HfCa2O4 (I4/mmm, no. 139)
functional: r²SCAN
mean electron mass: 0.53 electron masses

M'-yttrium tantalate
functional: MGGAC
mean electron mass: 1.78 electron masses

RbCsSb2O5 (P1, no. 1)
functional: WC
mean electron mass: 2.01 electron masses

Zn3Be2S5 (R3m, no. 160)
functional: r2SCAN+D4
mean electron mass: 0.41 electron masses

Ca2SbH (P4/nmm)
functional: r²SCAN
mean electron mass: 0.49 electron masses

Te2Se (P6_3mc, no. 186)
functional: r2SCAN+rVV10
mean electron mass: 0.12 electron masses

C12H8O4S4 (C222_1, no. 20), +2.4% equibiaxial strain in (001), other strain components zero
functional: r2SCAN+D3(BJ)-ATM
mean electron mass: 2.03 electron masses

RhSrNaF6 (P312, no. 149), +2.4% equibiaxial strain in (0001), other strain components zero
functional: HSE06
remark: doubtful
mean electron mass: 4.27 electron masses

ZnCdMg2S4 (Cm, no. 8), at p = 3 GPa
functional: r²SCAN
mean electron mass: 0.22 electron masses

W2PbBa3O6F8 (P1, no. 1)
functional: r²SCAN
remark: doubtful
mean electron mass: 2.03 electron masses

Rb2Na2Pb4SbAs3 (Cm), -1% biaxial strain in the (001) plane
functional: r²SCAN
remark: doubtful
mean electron mass: 0.25 electron masses

Be3CdHg3S7 (R3m), -0.5% uniaxial strain along [0001]
functional: PBEsol
mean electron mass: 0.10 electron masses

C34H16 (P2_1/c, no. 14), -1.5% (001) biaxial strain
functional: PBEsol+D3(BJ)
mean electron mass: 1.33 electron masses

In2ScKBr6 (R3, no. 146)
functional: OFR2
remark: doubtful
mean electron mass: 2.94 electron masses

ZrAg2SSe2 (Cmc2_1, no. 36)
functional: r²SCAN
mean electron mass: 0.83 electron masses

Sn2HgMgP4 (I-4, no. 82)
functional: PBEsol
mean electron mass: 0.06 electron masses

C2F6Hg2O6S2 (P-1, no. 2), at p = 1.5 GPa
functional: HSE06+D3
remark: doubtful
mean electron mass: 5.81 electron masses

C34H44 (P-1, no. 2), at p = 3 GPa
functional: HISS
mean electron mass: 2.10 electron masses

AgK5O2Se (P4/mmm, no. 123), +2% uniaxial strain parallel to [001]
functional: r2SCAN+rVV10
remark: doubtful
mean electron mass: 1.14 electron masses

RbAuS2 (Cmcm)
functional: r²SCAN
mean electron mass: 0.62 electron masses

GaBN2 (P3m1), -1% biaxial strain in the (0001) plane
functional: WC
mean electron mass: 0.39 electron masses

Pb2Ti4O9F2 (C2/m)
functional: GLLB-SC
mean electron mass: 2.07 electron masses

C10H8As3O6V (C2, no. 5)
functional: r2SCAN+D3(BJ)-ATM
mean electron mass: 1.07 electron masses

Nb2Co2SiGe (P-4m2), +2.4% uniaxial strain along [001]
functional: HSE06
remark: doubtful
mean electron mass: 1.37 electron masses

Cd5ZnS2Te4 (P3m1, no. 156)
functional: TASK
mean electron mass: 0.19 electron masses

HfSi3C4 (P-43m, no. 215), Imm2 ordering, 50% unlike pairs
functional: LDA (VWN)
mean electron mass: 0.37 electron masses

YLaK2O4 (P2/m, no. 10)
functional: revTPSS
remark: doubtful
mean electron mass: 0.77 electron masses

ordered AlP0.6As0.4 (C2, no. 5), fixed Ga5P3As2 cell
functional: r²SCAN
remark: doubtful
mean electron mass: 0.32 electron masses

PbB2SnO6 (R-3, no. 148)
functional: HSEsol
mean electron mass: 0.50 electron masses

CaLi2PH (Cmcm, no. 63)
functional: PBEsol
mean electron mass: 0.99 electron masses

SnZnNa2Se4 (I-42m, no. 121), at p = 1 GPa
functional: HSE06
remark: doubtful: two programs disagree under PBEsol
mean electron mass: 0.21 electron masses

Mg3Zn3Se5Te (P3m1)
functional: PBEsol
mean electron mass: 0.13 electron masses